Calculated properties

Within LAK, an O vacancy in a stack of monoclinic HfO2(010) between TiN(001) electrodes (2.0 Å from the electrode's outer plane at interface 1, at a site bonded to 3 Hf + 1 Ti, 9.4×10¹³ per cm²) (remark: one site in one model; not checked against measurements) is found to have a defect formation energy at the electrode Fermi level, referenced to O₂ molecules of 5.52 eV, a scavenging reaction energy, this site's O to an inner N site of the electrode with the N pushed interface-ward or into the interface, negative if favorable of 5.78 eV, a scavenging energy for moving this site's O into an existing N vacancy in the electrode (negative = favourable) of 1.08 eV and an E(O moved to nearer interface) − E(O at this site) of -1.02 eV.